First-principles data

Calculations on C_i at the 90° Shockley partial in Si (silicon) [Fd-3m] (Burgers vector 1/6⟨112⟩, line along ⟨110⟩, glide plane (111), core structure: glide set, with the double-period reconstruction, one defect per 15.4 Å of line) with dielectric-dependent r2SCAN hybrid on r2SCAN geometries (remark: the same calculation in r2SCAN missed its lab check) yield a defect–dislocation binding energy for q = 0, positive for attraction of 1.90 eV.